| Formula | Symmetry | System | Functional | Remark | Result |
|---|---|---|---|---|---|
| trigonal CaAs₂O₆ | P3̄1m | - | PBEsol, with HSE06's band energies | - | weighted electron mobility, the mobility times the density-of-states mass to the power 3/2 28 cm²/(V s); electron mobility along c 60 cm²/(V s) |
| perovskite GdVO₃ | - | - | DFT-r2SCAN | - | share of the positive part of the expansion at 300 K that modes with a negative Grüneisen parameter cancel, by r2SCAN 2 %; mean linear thermal expansion at 300 K in the full quasi-harmonic approximation by r2SCAN 4.3 10⁻⁶/K; thermal pressure coefficient from 300 to 1000 K by r2SCAN 2.40 MPa/K |
| monoclinic BaIn₄Te₇ | Pc | start: r²SCAN, carriers: electrons | G0W0 from r2SCAN, with spin-orbit coupling where it matters, averaged at 300 K, over all directions | - | mean electron mass by G0W0 0.333 mₑ |
| Ag2HgSnTe3S | Cm | - | G0W0 from r2SCAN | - | complexity factor of the electrons by G0W0 0.8; electron mass by G0W0, in the lightest direction 0.10 mₑ; electron mass by G0W0, in the heaviest direction 0.12 mₑ; assured complexity factor of the electrons by G0W0 0.8; assured density-of-states mass of the electrons by G0W0 0.10 mₑ |
| monoclinic SrLaZnRuO₆(010) surface | P2₁ | - | DFT-r2SCAN | may be polar | surface energy 1.3 J/m2 |
| tetragonal Fe₅Ni₄ | I4/mmm | - | DFT-r2SCAN | - | energy of formation -0.1 eV/atom |
| tetragonal Ca₂HfO₄ | P4₂/ncm | - | an optimally tuned hybrid (PBE-based) | - | tuned share of exact exchange at short range 27.8 %; spread of the Wannier function that it's tuned on 1.14 Å² |
| Nb3C2 | R-3m | - | r2SCAN+rVV10 | - | energy of formation -0.7 eV/atom |
| rhombohedral Sc₂Cu₂P₃ | R3̄m | - | G0W0 from r2SCAN | - | lifetime of electrons at 2 eV by G0W0 15.5 fs; inelastic mean free path of electrons at 2 eV by G0W0 5.3 nm; inelastic mean free path of electrons at 5 eV by G0W0 1.5 nm; lifetime of holes at 2 eV by G0W0 5.5 fs; inelastic mean free path of holes at 2 eV by G0W0 1.5 nm |
| orthorhombic Zr₄CoN₂ | Cmcm | - | DFT-r2SCAN | - | energy of formation -1.2 eV/atom |
| rhombohedral ScHf₄N₅ | R3̄m | - | DFT-r2SCAN | - | shear modulus 171 GPa; Young's modulus 423 GPa |
| monoclinic MnIrCl₆(001) surface | C2 | - | DFT-r2SCAN | - | work function 6.6 eV |
| tetragonal Zr₄GaP | P4/mcc | - | DFT-r2SCAN | - | volume 19 Å³/atom |
| trigonal SrZn₂As₂ | P3̄m1 | - | PBEsol, with HSE06's band energies | - | weighted electron mobility, the mobility times the density-of-states mass to the power 3/2 130 cm²/(V s); electron mobility along c, where the crystal is tetragonal, trigonal or hexagonal 13 cm²/(V s) |
| cubic Ca₃Ni₄Si₄ | I4̄3m | - | DFT-r2SCAN | - | calculated band gap 0.0 eV |
| Zn2OSe | I-42d | - | AMSET without the carriers' screening of phonons (r2SCAN's bands fitted to HSE06's, with spin-orbit coupling) | - | share of polar phonons in the pure crystal's scattering of holes at 900 K 93 %; ratio of the best axis's peak power factor with holes at 900 K by AMSET to the worst axis's at that doping 2.0; peak power factor with holes at 900 K by AMSET along the best axis 11.0 μW/(cm K²); conductivity with 10¹⁹ holes per cm³ at 900 K by AMSET 2 S/cm; mobility with 10¹⁹ holes per cm³ at 900 K by AMSET 1 cm²/(V s) |